Computed values

corundum-type Ga2O3 / GGA-PBEsol (remark: doubtful: it includes the strain energy of another functional's geometry) / ΔE_f: -2.0 eV atom⁻¹ [lab value: Ga2O3 (C2/m): formation enthalpy -1080 kJ/mol (298 K)]
full-Heusler Fe2MnSi, (110) facet, film thickness 5.8 Å / DFT-LDA / DOS near E_F (about ±0.2 eV): 1.144 states/eV per atom / degree of spin polarisation around E_F: 38.21 % / highest spin magnetic moment among all atomic sites: 2.157 μB
hcp Cu (No. 194), neutral vacancy, 36-site supercell / GGA-PBEsol / DOS near E_F (about ±0.4 eV): 0.305 states/eV per atom
Ga4Al2N3P3 (P3m1) / r2SCAN meta-GGA / theoretical E_gap (HOMO-LUMO): 0.000 eV
NbO4Ru (No. 65), oxygen-site chlorine (next to 2 Nb and 1 Ru), 1-in-16 replacement / GGA-PBEsol / lattice constant a: 6.391 Å / cell parameter along the b axis: 6.749 Å / c: 3.156 Å / average distance from the dopant site to its 3 nearest neighbors: 2.428 Å / relative change in mean atomic volume: 2.798 %
GeSi (No. 156), neutral germanium vacancy (site 1 of 4), 32-site supercell / GGA-PBEsol / average outward displacement of the defect's nearest neighbors: -0.177 Å / largest atomic shift in the host crystal: 0.225 Å
fcc Pt, (001) facet, film thickness 9.9 Å / GGA-PBE / DOS near E_F (about ±0.2 eV): 1.789 states/eV per atom
Zr (No. 225), (111) facet, film thickness 7.7 Å / GGA-PBEsol / DOS near E_F (about ±0.2 eV): 1.695 states/eV per atom
InP, (110) film, approximately 10 Å thick, with Al on the outermost In sites / GGA-PBE / mean nearest-neighbor separation: 2.572 Å / z_max − z_min of the atomic positions: 7.730 Å / nearest-neighbour distance from a substitution site to the rest of the slab: 2.408 Å
CNTi2 (No. 123), (110) facet, film thickness 8.5 Å / GGA-PBEsol / electron work function: 3.6 eV
beta-NaFeO2-type MgN2Si, (100) facet, film thickness 5.3 Å / PW91 / electron affinity (EA): 2.6 eV
GaAlB2N4 (Cm), (010) surface, 5.7 Å film / GGA-PBE (remark: doubtful: it includes the strain energy of another functional's geometry) / E_surf: 1.0 J m-2
InN3Sc2 (No. 164), neutral nitrogen vacancy (next to 3 In and 3 Sc), 24 atoms per supercell, pure elements as reference / GGA-PBEsol / formation enthalpy: 2.3 eV
CdSe (Fm-3m), (110) surface, 4.0 Å film / RPBE (remark: doubtful: it includes the strain energy of another functional's geometry) / E_surf: 0.2 J m-2
Sb2SnTe4 (No. 166), sheet, N = 2 layers / optB88-vdW / valence band maximum below the vacuum level: 4.9 eV
GeO6Si2 (No. 5), oxygen-site nitrogen (site 2 of 3), 4.17% N substitution / HSE06@PBE (remark: doubtful) / theoretical largest E_g near the Fermi energy: 3.106 eV
Cu3Si, (100) film, ~7 Å thick / DFT-LDA / DOS near E_F (about ±0.2 eV): 0.250 states/eV per atom
B2FeNi (No. 38) / GGA-PBEsol / DOS near E_F (about ±0.2 eV): 0.457 states/eV per atom / Fermi-surface average of v_F: 2.970 10⁵ m/s / degree of spin polarisation around E_F: 5.37 % / highest spin magnetic moment among all atomic sites: 0.931 μB
AuPt (No. 123) / optB88-vdW / cell volume per atom: 17 Å3/atom
Cd3O4Zn (No. 12), (010) facet, film thickness 4.9 Å / GGA-PBE / E_surf: 0.9 J m-2
MnGa4 (R-3m), Ge substituting for Ga, 1 in 24 / GGA-PBEsol / ΔE_sub: 0.4 eV
Pb3S3SeSn (No. 221) / GGA-PBE / highest Γ-point phonon frequency of the simulation cell: 110.3 cm⁻¹
α-FeO4S / PBE+U / highest spin magnetic moment among all atomic sites: 3.617 μB [lab value: ordered moment 4.1 μB (CrVO4 type, for Fe)]
hexagonal Li3P (P63/mmc), (11-20) surface, 4.2 Å film / GGA-PBE / electron affinity (EA): 2.3 eV
GaInS3 (No. 161), (11-20) facet, film thickness 12.7 Å / GGA-PBEsol / valence band maximum below the vacuum level: 6.6 eV
S2Se2SiSn (No. 5), neutral sulfur vacancy, biaxial ε_∥ = +3% on (001) ≡ {110}_tet, 30 atoms/cell, μ_i from the pure elements / GGA-PBE / formation enthalpy: 1.6 eV
Al2TeSe (R3m), sheet, 2 layers / r2SCAN+rVV10 (remark: doubtful) / electron affinity (EA): 3.7 eV
S3SeW2 (No. 25), tungsten-site rhenium (site 3 of 4), 1-in-8 replacement / PBE+D3(BJ) / theoretical largest E_g near the Fermi energy: 0.638 eV / theoretical E_gap (HOMO-LUMO): 0.000 eV
CoRh (No. 187) / WC / net spin moment: 1.2 μB/atom
AuAl (P21/m), (100) surface, 19.1 Å film / r2SCAN meta-GGA / DOS near E_F (about ±0.2 eV): 0.251 states/eV per atom
Ni, (111) film, about 10 Å thick, with Au for the outermost Ni / GGA-PBE / mean nearest-neighbor separation: 2.475 Å / z_max − z_min of the atomic positions: 9.065 Å
BiLi2Mg (No. 123), bismuth-site indium, 1-in-8 replacement / r2SCAN+rVV10 (remark: doubtful) / ΔE_sub: 1.0 eV